monoclinic Ca2TiNbO6 (space group P2_1/c, No. 14); r2SCAN+rVV10; decomposition energy ΔE_d (compound minus competing phases) 11 meV atom⁻¹; cohesive energy E_c 6.65 eV atom⁻¹